Simulation summary

NaCl-type thulium monosulphide(001) surface, slab thickness = 5.5 Å / PBEsol+SOC (remark: doubtful: the average over energy may be far from the value at the Fermi level itself, and can even change the other way) / DOS near E_F (about ±0.2 eV) 4.542 states/eV per atom
Ca4CdHg3Ge4 (calcium cadmium mercury germanide) (space group I-42m) / PET-OMat-S (machine-learned potential) / speed of sound (shear waves, polycrystal) 1.865 km/s / θ_D from elastic constants 213.0 K
Te4O9 (space group R-3), Ge replacing Te (6-fold site), substitution level 1/8 / r²SCAN+rVV10 / M_tot per cell 2 μB / largest on-site spin moment 0.162 μB
intermetallic Pd8AgZn2(100) surface (space group C2/m), slab thickness = 13.1 Å / DFT (r2SCAN) / DOS near E_F (about ±0.2 eV) 0.737 states/eV per atom
intermetallic ZrRhPdAl(100) surface (space group I-4m2), slab thickness = 8.3 Å / optB86b-vdW / DOS near E_F (about ±0.2 eV) 0.633 states/eV per atom
intermetallic SrPb3 (space group Pm-3m) / PET-OMAD-S (machine-learned potential) / G_Hill 16.04 GPa / VRH Young's modulus 42.06 GPa / elastic stiffness c11 50.47 GPa / elastic stiffness c12 30.47 GPa / elastic stiffness c44 22.01 GPa / Hill-averaged Poisson ratio 0.311
Cs3As (tricesium arsenide) (space group P63cm), neutral missing Cs atom (next to 3 As and 9 Cs), cesium-rich, 24 atoms/cell / hybrid DFT (HSE06) (remark: doubtful: it includes the strain energy of another functional's geometry) / formation enthalpy 0.98 eV
3R-silver indium oxide, Ca replacing In, substitution level 1/7 / hybrid DFT (HSE06) / calculated maximum bandgap in the neighbourhood of the Fermi energy 1.681 eV / calculated occupied-unoccupied gap 0.000 eV / M_tot per cell 1 μB / largest on-site spin moment 0.092 μB [observed: undoped AgInO2 (α, delafossite, R-3m): band gap 1.92 eV]
intermetallic Nb3Ru (space group P4/mmm) / DFT (r2SCAN) / cell parameter a 4.556 angstrom / c-axis lattice parameter 3.217 angstrom
intermetallic YCo2In (space group Pmma) / HISS / net magnetic moment μ 0.91 μB per atom
RbCu2I3 (rubidium copper iodide) (space group Pnma) / hybrid DFT (HSE06) / ΔH_f -0.87 eV atom⁻¹
Mg4La6BC (space group C2/m) / SevenNet-0 (machine-learned potential) / mean atomic volume 29.0 A^3/atom
Hf4ZrS9Se (space group P3m1), neutral interstitial S, 45-site supercell, all Δμ = 0 relative to the elemental phases / optB88-vdW (remark: doubtful: it includes the strain energy of another functional's geometry) / formation enthalpy 1.23 eV
Y6RhZn5 (space group Cmmm), (010) surface, 7.4 Å film / HISS / calculated band gap 0.00 eV
intermetallic Zr3MoRh2 (space group P-3m1), Pd replacing Rh (site 1 of 3), substitution level 1/12 / hybrid DFT (HSE06) / DOS near E_F (about ±0.4 eV) 0.427 states/eV per atom
CdSeO4 (space group Pmn21), (100) surface, 6.6 Å film / DFT (PBEsol) / ionization potential 7.88 eV
SrPd2GaSi (strontium palladium gallium silicide) (space group P4/nmm), (100) surface plane, slab thickness = 4.3 Å / DFT-LDA / calculated band gap 0.00 eV
LiZn2GaS4 (lithium zinc gallium sulfide) (space group I-42m), Al replacing Zn, substitution level 1/8 / AM05 (remark: doubtful: it includes the strain energy of another functional's geometry) / ΔE_sub 0.99 eV
HfCo6Zn5 (space group Cmmm), (010) surface, 18.2 Å film / BEEF-vdW / work function Φ 4.83 eV
InHS (space group P-1), neutral missing H atom, cell size N_atoms = 24 / TASK / M_tot per cell 1 μB
Sc3BiTe2 (space group Immm) / r²SCAN+SOC (remark: doubtful: it includes the strain energy of another functional's geometry) / ΔH_f -1.14 eV atom⁻¹
RhSbS3, Sn replacing Rh in a sheet, substitution level 1/8 / hybrid DFT (HSE06) (remark: doubtful: it includes the strain energy of another functional's geometry) / ΔE_sub 1.46 eV
NaMgSb (sodium magnesium antimonide) (space group P4/nmm), Sn replacing Sb, substitution level 1/16 / DFT (r2SCAN) / ΔE_sub 1.72 eV
Tl5BiTe4 (thallium bismuth telluride) (space group C2/m), (010) surface plane, slab thickness = 9.0 Å / hybrid DFT (HSE06) / calculated minimum direct band gap 1.221 eV
intermetallic LaScAgGa (space group F-43m) / PET-MAD-S 1.6 (machine-learned potential) / lowest zone-centre optic mode frequency (negative when imaginary) 49.91 1/cm
Hf6Co4Si3Ge3 (space group Amm2) / SevenNet-0 (machine-learned potential) / speed of sound (shear waves, polycrystal) 2.038 km/s / θ_D from elastic constants 273.7 K
CdClI (space group P21/m), two-dimensional structure, 2 ML / DFT-LDA / calculated minimum direct band gap 2.455 eV
Cu2InGaS4 (space group I-42m), Pb substituting for Cu, 1 in 8 / PET-MAD-S 1.6 (machine-learned potential) / ΔE_sub 1.77 eV
intermetallic Ta6VFe(100) surface (space group I4/mmm), slab thickness = 6.7 Å / hybrid DFT (HSE06) / work function Φ 4.84 eV
AgCuIn2Se2Te2 (space group C2), neutral Se interstitial, 32-atom cell, from the pure elements / hybrid DFT (HSE06) (remark: doubtful: it includes the strain energy of another functional's geometry) / formation enthalpy 1.29 eV
Be3Zn3Si5GeAs12 (space group P1) / DFT (r2SCAN) / density 4.536 g/cm^3 / average nearest-neighbor distance 2.325 angstrom / cell parameter a 6.664 angstrom / lattice constant b 6.664 angstrom / c-axis lattice parameter 12.26 angstrom / average bond length from Si to its 4 closest atoms 2.366 angstrom
MgPb2S2Se (space group P3m1) / PET-OMat-S (machine-learned potential) / G_Hill 28.54 GPa / VRH Young's modulus 72.56 GPa / elastic stiffness c11 83.82 GPa / elastic stiffness c12 34.89 GPa / elastic stiffness c13 37.31 GPa / elastic stiffness c33 89.40 GPa